GW (G0W0 from r2SCAN) gives AlGa3N4 (P-43m) a theoretical band gap of 4.02 eV. Experiment gives Al0.25Ga0.75N (alloy) an optical gap of 4.2 eV (film, nanostructure, 10 K, approximate absorption edge, waveguide layer in GaN quantum dot heterostructure, photoluminescence excitation). r2SCAN+rVV10 shifted to the HSE06 gap predicts that Y2Te2S (Ibam) has a refractive index at 589 nm (along a) of 3.04, a refractive index at 589 nm (along b) of 3.29 and a refractive index at 589 nm (along c) of 3.25. r2SCAN predicts that GaNi2Tm6 (Immm) has a colour CIELAB (L*) of 79, a colour CIELAB (a*) of 0.00, a colour CIELAB (b*) of 5 and a colour CIELAB (C*) of 5. HSE06 gives Cd2YCsBr8 (C2/m) a theoretical band gap of 3.96 eV. r2SCAN gives Au3Ag2Sr3 (Cmcm) a wavelength (dip in reflectance) of 690 nm and a reflectance (dip in reflectance) of 56 %. r2SCAN gives Rh12Mn3Cr (P4/mmm) a net magnetic moment of 0.14 μB per atom. r2SCAN shifted to the HSE06 gap predicts that Bi2BaF8 (C2/m) has a refractive index at long wavelengths of 1.74, an electronic permittivity of 3.02, a refractive index at 589 nm of 1.76, a birefringence at long wavelengths of 0.020, a birefringence at 589 nm of 0.018 and a Abbe number of 44. r2SCAN + SOC gives CaCu2O4 (I41/amd) a valence spin splitting of 0.00 meV, a valence spin splitting coefficient α of 0.00 eV Å, a conduction spin splitting of 0.00 meV and a conduction spin splitting coefficient α of 0.00 eV Å. HSE06 gives FeSrSi4O10 (P4/ncc) a theoretical band gap of 4.22 eV. r2SCAN + SOC predicts that Cs3Zr2I9 (P63/mmc) has a valence spin splitting of 0.00 meV, a valence spin splitting coefficient α of 0.00 eV Å, a conduction spin splitting of 0.00 meV and a conduction spin splitting coefficient α of 0.00 eV Å. r2SCAN gives Ca3Ag2Al (P4/mmm) a plasma frequency of 5.36 eV, a rms Fermi velocity of 6.68 ×10⁵ m/s, a resistivity times mean free path of 13.4 ×10⁻¹⁶ Ω m², a lowest plasma frequency of 4.52 eV, a highest plasma frequency of 5.73 eV and a resistivity times mean free path along best axis of 11.6 ×10⁻¹⁶ Ω m². r2SCAN gives CsC10 (Im-3) a gap slope with pressure of -34.8 meV/GPa, a theoretical gap slope with log volume of 1.05 eV, a theoretical least direct gap slope with log volume of 1.06 eV and a hydrostatic bulk modulus of 30.3 GPa.